First-principles data

| Compound | Symmetry | System | Method | Remark | Surface energy per unit area [J m⁻²] |
|---|---|---|---|---|---|
| Cs2NaBiBr6 | Fm-3m | (110) surface | r²SCAN+rVV10 | may be polar | 0.6 |
| Hf6ON2 | P-31m | (11-21) surface | r²SCAN | - | 1.8 |
| La4CoNi | P21/m | (012) surface, no spin | r²SCAN | - | 0.8 |
| Ga1 Mo1 O3(100) surface | #15 | - | r²SCAN+U | - | 1.3 |
| LaTaN3 | C2/m | (40-1) surface | r²SCAN | - | 1.2 |
| Al3 Ru1(110) surface | #136 | - | r²SCAN | - | 1.8 |
| Ag2 Ba2 Te3(40-3) surface | #12 | - | r²SCAN+rVV10 | - | 0.5 |
| stannite copper cadmium tin selenide(001) surface | - | - | r²SCAN+rVV10 | - | 0.4 |
| Cu6 Li1(3-2-12) surface | #148 | - | r²SCAN | - | 1.5 |
| Ca2 Hf1 O4(100) surface | #138 | - | r²SCAN | may be polar | 2.6 |
| Ti2InC MAX phase(10-11) surface | - | - | r²SCAN | - | 2.0 |
| Sr3SnN3 | R-3 | (0001) surface | r²SCAN | - | 0.7 |
| Cu2 Se3 Ti1(20-1) surface | #12 | - | r²SCAN | - | 0.2 |
| Cu2 Mg1 S1 Si1 Te3(010) surface | #8 | - | r²SCAN+rVV10 | - | 0.6 |
| Mo3 N1 Zn2(211) surface | #213 | - | r²SCAN | - | 2.3 |
| monoclinic FePO4 | P21/c | (010) surface | r²SCAN+U | - | 0.8 |